First-principles data

- β-cristobalite SiO2 (I-42d), +4.5% biaxial strain in the (110) plane: HSE06 lattice constant a 5.112 angstrom, lattice constant c 7.657 angstrom, density ρ 1.997 g/cm3, average nearest-neighbor distance 1.613 angstrom, minimum first-shell distance around O 1.613 angstrom, distance from O to its farthest first-shell neighbor 1.613 angstrom; vs observed: unstrained SiO2 (amorphous, fused quartz fiber): density 2.2 g/cm³; unstrained SiO2 (β-cristobalite, I-42d): a = 5.07, c = 7.17 Å
- ThSiSe (I4/mmm, no. 139): r2SCAN lattice constant a 4.002 angstrom, lattice constant c 17.74 angstrom, density ρ 7.926 g/cm3, average nearest-neighbor distance 2.952 angstrom, Si–neighbour distance averaged over the 8 closest atoms 2.944 angstrom; vs observed: ThSiSe (tetragonal, P4/nmm): density 7.99 g/cm³ (X-ray density)
- Ca2Pd3Si (R-3m, no. 166): r2SCAN lattice constant a 5.601 angstrom, lattice constant c 12.04 angstrom, density ρ 6.511 g/cm3, average nearest-neighbor distance 2.701 angstrom, minimum first-shell distance around Ca 2.948 angstrom, distance from Ca to its farthest first-shell neighbor 3.361 angstrom
- cesium monoxide (P-3m1, no. 164): r²SCAN+rVV10 lattice constant a 4.127 angstrom, lattice constant c 6.662 angstrom, density ρ 4.762 g/cm3, average nearest-neighbor distance 2.833 angstrom; vs observed: Cs2O (R-3m): density 4.65 g/cm³